Calculated properties

DFT-LDA gives the (100) facet of MgCd2Se3 (space group I-4m2) (thickness t = 4.3 Å) (remark: doubtful: it includes the strain energy of another functional's geometry) a surface formation energy of 0.41 J/m2.

r²SCAN gives the (11-20) facet of CdMgSSe (space group P3m1) (thickness t = 12.5 Å) a surface formation energy of 0.42 J/m2.

RPBE gives neutral O_i in α-WO3 (space group P4/nmm) (supercell of 32 atoms) a net spin magnetisation per cell of 2.001 Bohr magnetons and a maximum spin magnetic moment on a single atom of 1.465 Bohr magnetons.

r²SCAN predicts that Ga substituting for Zn in Mg4ZnO5 (space group R-3m) (1 in 4) (remark: doubtful) has a net spin magnetisation per cell of 0.125 Bohr magnetons and a maximum spin magnetic moment on a single atom of 0.032 Bohr magnetons.

AM05 gives the (001) facet of rutile GeO2 (thickness t = 7.2 Å) an ionisation energy of 6.93 eV.

PET-OMat-S (machine-learned potential) gives Bi8PdPt3 (space group R-3) a G_H of 16.77 GPa, a Young's modulus (Voigt–Reuss–Hill average) of 46.49 GPa, a stiffness matrix element C11 of 88.58 GPa, a stiffness matrix element C12 of 53.98 GPa, a stiffness matrix element C13 of 60.06 GPa and a stiffness matrix element C33 of 85.18 GPa.

DFT-LDA predicts that ordered Sn0.25Si0.25Ge0.5 (space group P-4m2) has a N(E) within ~0.4 eV of E_F of 0.070 states/eV per atom.

rev-vdW-DF2 gives a nanosheet of SnZrS4 (space group C2/m) (thickness 1 layer) a cleavage energy E_cl of 0.29 J/m2.

r²SCAN predicts that the (010) surface of Li2VO3 (space group Cc) (4.2 Å film) has a maximum spin magnetic moment on a single atom of 0.703 Bohr magnetons.

r²SCAN gives neutral V_Sc (site 1 of 2) in GeSc2Te4 (space group I-4m2) (supercell of 35 atoms) an average outward relaxation of the first-neighbor shell around the defect of 0.062 Å and a max. displacement of host atoms of 0.122 Å.

GGA-PBEsol predicts that the (11-20) facet of MoNbAs2 (space group P-6m2) (thickness t = 4.8 Å) has a mean distance to the closest neighbouring atom of 2.466 Å, an extent of the slab's atomic coordinates along the surface normal of 3.716 Å and a minimum interatomic distance of 2.274 Å.

rev-vdW-DF2 gives a nanosheet of SnSb2Se2Te2 (space group R3m) (thickness 1 layer) a cleavage energy E_cl of 0.40 J/m2.

r2SCAN+D3(BJ) gives a nanosheet of Hf3S5Se (space group Cm) (thickness 1 layer) a cleavage energy E_cl of 0.32 J/m2.

PW91 gives the (11-20) facet of HgZnSSe (space group R3m) (thickness t = 6.1 Å) a conduction band minimum below the vacuum level of 4.33 eV.

DFT-LDA predicts that Zn_Ge in B20 CoGe (1 in every 16 substituted) (remark: doubtful: it includes the strain energy of another functional's geometry) has a substitution energy E_sub of 0.26 eV.

GGA-PBE gives MnCo2Ni (space group Pmm2) a length of lattice vector a of 2.517 Å, a b-axis lattice constant of 3.501 Å, a unit-cell parameter c of 5.033 Å, a ρ of 8.670 g/cm^3, a mean distance to the closest neighbouring atom of 2.463 Å and a minimum interatomic distance of 2.455 Å.

MACE-MPA-0 (machine-learned potential) gives neutral Y_i in TiYGe (space group P4/nmm) (24-atom supercell, elemental reference states) a defect formation enthalpy ΔH_f of 4.08 eV.

GGA-PBEsol predicts that In_Sn (4-fold site) in spinel Sn3N4 (1 in every 12 substituted) has a maximum spin magnetic moment on a single atom of 0.094 Bohr magnetons.

PBE+D3(BJ) predicts that a nanosheet of VAlSe2Te2 (space group Pm) (2-layer slab) (remark: doubtful) has a near-E_F spin polarization of 48.38 %.

r²SCAN predicts that the (100) facet of RhLaSi3 (space group I4mm) (thickness t = 6.4 Å) (remark: doubtful) has a N(E) within ~0.2 eV of E_F of 0.400 states/eV per atom.

GGA-PBE predicts that the (11-20) facet of LuLaO3 (space group P3m1) (thickness t = 7.5 Å) has a conduction band minimum below the vacuum level of 1.33 eV.

PBE0@PBE gives the (001) facet of Ruddlesden-Popper PbBa2O4 (thickness t = 6.6 Å) a computed minimum direct band gap of 3.901 eV.

r2SCAN+D3(BJ) predicts that Ga_Sn (site 3 of 3) in Sn3PbO4 (space group P4mm) (Ga doping level: 16.7%) has a computed energy of the lowest unoccupied state relative to the highest occupied state of 0.000 eV.

DFT-LDA gives a nanosheet of GeIBr (remark: doubtful: it includes the strain energy of another functional's geometry) a mixing energy relative to isostructural GeI2 and GeBr2 sheets of 4.507 meV/atom.